DFT results

When orthorhombic AgLiS (Cmme) is calculated with DFT (r2SCAN), the net magnetic moment is 0.00 μB per atom.
When monoclinic ThC2O6 (C2/c) is calculated with r2SCAN+rVV10, the net magnetic moment is 0.00 μB per atom.
We ran DFT (r2SCAN) on rhombohedral PbRh3CsSe2 (R-3m) and found that its net magnetic moment is 0.00 μB per atom.
We ran DFT (r2SCAN) on tetragonal Au3Mn6Y (P4/mmm) and found that its net magnetic moment is 0.00 μB per atom.
We ran DFT (r2SCAN) on orthorhombic SnPdNi4Lu12 (Immm) and found that its net magnetic moment is 0.00 μB per atom.
We ran DFT (r2SCAN) on Li2Y2Co15 (R-3m) and found that its net magnetic moment is 1.30 μB per atom.
We ran DFT (r2SCAN) on tetragonal SnSrN2 (I-4m2) and found that its net magnetic moment is 0.00 μB per atom.
When La2OSe2 (P21/c) is calculated with hybrid DFT (HSE06), the net magnetic moment is 0.00 μB per atom.
When Rb2LiTl2Cl5 (P4/m) is calculated with r2SCAN+rVV10, the net magnetic moment is 0.00 μB per atom.
When hexagonal Pb3La5Se (P63/mcm) is calculated with DFT (r2SCAN), the net magnetic moment is 0.11 μB per atom.
When orthorhombic Co2N (dicobalt nitride) (Pnnm) is calculated with DFT (PBEsol), the net magnetic moment is 0.00 μB per atom.
When TlWF7 (R3) is calculated with r2SCAN+rVV10, the net magnetic moment is 0.00 μB per atom.
When monoclinic Fe3Cu2O5 (C2/m) is calculated with r2SCAN+U, the net magnetic moment is 0.00 μB per atom.
We ran r2SCAN+rVV10 on cubic VCsN2 (Fd-3m) and found that its net magnetic moment is 0.00 μB per atom.
We ran hybrid DFT (HSE06) on CdI2-type VCl2 (P-3m1) and found that its net magnetic moment is 0.00 μB per atom.
When monoclinic V3Hg2F12 (C2/m) is calculated with r2SCAN+U (remark: the magnetic order is undecided), the net magnetic moment is 0.29 μB per atom.
When cubic SnGaGd6 (Fm-3m) is calculated with DFT (r2SCAN), the net magnetic moment is 5.89 μB per atom.
We ran DFT (r2SCAN) on cubic Ta6Hf2N7 (Fm-3m) and found that its net magnetic moment is 0.00 μB per atom.
We ran r2SCAN+rVV10 on monoclinic Mg4S5O18 (P21/m) and found that its net magnetic moment is 0.00 μB per atom.
We ran DFT (r2SCAN) on ScNi (Pm-3m) and found that its net magnetic moment is 0.00 μB per atom.
We ran r2SCANh on La2BiH3 (P-3m1) and found that its net magnetic moment is 0.00 μB per atom.
We ran DFT (r2SCAN) on Ba5GaBi2 (I4/mcm) and found that its net magnetic moment is 0.00 μB per atom.
When tetragonal PtMn2Ge (P4/mmm) is calculated with DFT (r2SCAN), the net magnetic moment is 0.00 μB per atom.
We ran r2SCAN+rVV10 on tetragonal Ag2SrBa (P4/nmm) and found that its net magnetic moment is 0.00 μB per atom.
We ran DFT (r2SCAN) on CaAg2GeS4 (I222) and found that its net magnetic moment is 0.00 μB per atom.
We ran DFT (PBE) on cubic Tl2TeBr6 (Fm-3m) and found that its net magnetic moment is 0.00 μB per atom.
When monoclinic BiBr (bismuth(I) bromide) (C2/m) is calculated with vdW-DF-cx, the net magnetic moment is 0.00 μB per atom.
When orthorhombic SrGe2S5 (Fdd2) is calculated with DFT (r2SCAN), the net magnetic moment is 0.00 μB per atom.
When orthorhombic Ga4AuCuLa2 (Amm2) is calculated with DFT (r2SCAN), the net magnetic moment is 0.00 μB per atom.
We ran hybrid DFT (HSE06) on rhombohedral LaCsS2 (R-3m) and found that its net magnetic moment is 0.00 μB per atom.
When triclinic ZnBaSi2Te6 (P1) is calculated with HSEsol, the net magnetic moment is 0.00 μB per atom.
When Ruddlesden-Popper Ni2K3F7 is calculated with r2SCAN+U, the net magnetic moment is 0.00 μB per atom.